| formula | case | theory | remark | island binding energy per atom with respect to well-separated adatoms (> 0 if bound) [eV] | energy to remove one atom from the cluster as an isolated adatom [eV] |
|---|---|---|---|---|---|
| In_4/TiN(111)-Ti (clean surface, Ti-terminated) | lowest form found, unreacted with the surface | RPBE | the same calculation in r2SCAN+rVV10 missed its lab check; a larger cell may hold a lower, longer shape; the program warned about an electronic state; the slab's magnetism may be an artefact | 0.21 | 0.40 |